Computed values

The reaction O-Si(OMe)3* + H2O → O-Si(OH)(OMe)2* + MeOH (co-reactant's ligand exchange; following O-H* + Si(OMe)4 → O-Si(OMe)3* + MeOH; the grafted Si is bonded to one O of the surface) on a-SiO₂ surface, OH coverage 4.1 nm⁻² (1.45 nm² slab cell) was studied in RPBE//r²SCAN+rVV10 (remark: r2SCAN+rVV10 missed its lab check on barriers; a higher saddle may lie on the way; one patch of a glass that a learned potential made), where its Ea from the adsorbed state equals 1.31 eV, its transition state energy with respect to the isolated reactants equals 1.17 eV and its reverse reaction barrier relative to the adsorbed product state equals 1.08 eV.